## isolated slab with 6 metal-atom layers built from bulk ferroelectric Pca21 Hf0.5Zr0.5O2 in the (111) orientation, polar axis c, Hf and Zr in alternate planes, with 1 × (OH⁻ added on the positive face and H⁺ added on the negative face), doped with 1 Si for Hf per 45 Å² cell, dopants in the outermost cation layer at the polarization's negative face
LDA on r2SCAN+rVV10 geometries results
remark: the same calculation in r2SCAN+rVV10 missed its lab check; includes a lasting rearrangement of the host
energy change on moving Si from the middle of the film to this site (negative if favorable): -1.483 eV per Si

## free-standing HfO2 slab (parent phase: antipolar orthorhombic Pbca, orientation: (001), cation layers: 6), Miller indices referred to the 10.0 × 5.2 × 5.0 Å cell, unpassivated, 1 Si_Hf per 52 Å² surface cell, dopants in the second cation layer
LDA on r2SCAN+rVV10 geometries results
remark: the same calculation in r2SCAN+rVV10 missed its lab check; includes a lasting rearrangement of the host
energy change on moving Si from the middle of the film to this site (negative if favorable): -1.841 eV per Si